Calculated properties

| compound | symmetry | case | method | remark | result |
|---|---|---|---|---|---|
| Pd4AuIn3 | No. 123 | neutral In vacancy (V(In)) (site 3 of 3), calculated in a cell of 32 atoms | mBEEF | - | density of states within about 0.4 eV of the Fermi level 0.376 states/eV per atom |
| CaMgIn | No. 62 | - | HSE06 | doubtful: it includes the strain energy of another functional's geometry | formation energy -0.36 eV per atom |
| Ge3O4 | No. 55 | - | HSE06 | - | calculated smallest direct gap 2.445 eV |
| LiCa2NSe | No. 123 | Ge replacing N (Ge(N)), 1 of 8 replaced | HSE06 | - | calculated widest gap near the Fermi level 0.547 eV; calculated gap between filled and empty levels 0.000 eV; net spin moment of the cell 1 μB; largest spin moment on one atom 0.263 μB |